Within DFT-PBEsol, GaAl2B2N5 [No. 160] is found to have a hole effective mass (harmonic mean over directions) of 0.895 m_0, a VRH shear modulus G of 117.0 GPa, an isotropic Young's modulus in the Voigt–Reuss–Hill (VRH) scheme of 301.3 GPa, a second-order elastic constant C11 of 376.7 GPa and a second-order elastic constant C12 of 194.3 GPa. Within MACE-MPA-0 (machine-learned potential), D022 VAl3 [No. 139] (under uniaxial strain of +1.6% in the [100] direction, other dimensions fixed) (remark: without LO-TO splitting) is found to have a maximum zone-center phonon frequency (no LO-TO splitting) of 316 cm⁻¹. Within CHGNet 0.3.0 (machine-learned potential), CaMg2N2 [No. 164] (-2.25% uniaxial deformation along [0001]) is found to have a V/N of 13.3 Å3/atom. TaMo3 [No. 71] (strained +1.5% in shear between [010] and [001]) was studied in MACE-MPA-0 (machine-learned potential), where its strain energy per atom equals 1.944 meV per atom and its shear stress σs equals 2.547 GPa. Within hybrid DFT (HSE06), CdSrBiAsO6 [No. 146] is found to have a density ρ of 7.367 g/cc, an average nearest-neighbor distance of 1.995 Å, a unit-cell parameter a of 5.746 Å, a unit cell dimension c of 13.71 Å and an average Cd-site bond length (9 nearest neighbors) of 2.665 Å. AuAg2In [No. 123] was studied in DFT (r2SCAN) (remark: without LO-TO splitting), where its maximum zone-center phonon frequency (no LO-TO splitting) equals 145 cm⁻¹. Within DFT-PBEsol, Rb2AcYS4 [P2/m] (on the lattice of Rb2AcYSe4) is found to have a static relative permittivity of 17.7. Within MACE-MPA-0 (machine-learned potential), CaMg2Ni2 [No. 139] is found to have a lowest optical-branch frequency at the BZ center (negative for an imaginary mode) of 111.6 cm⁻¹. Experimentally, ZrS3 (P21/m) has an optical gap of 2.17 eV (monoclinic, single crystal, optical transmission). ZrS3 [No. 11] was studied in GLLB-SC, where its computed band gap Eg equals 2.18 eV. KNa2AuSe2 [No. 58] was studied in DFT (r2SCAN) (remark: doubtful), where its hole effective mass (harmonic mean over directions) equals 1.314 m_0. Li2SnSSe2 [No. 44] was studied in DFT (r2SCAN) (remark: doubtful), where its electron effective mass equals 0.33 m_0. Within optPBE-vdW, Ti5TaAl2C4 [P-3m1] is found to have an E_f of -0.84 eV/atom.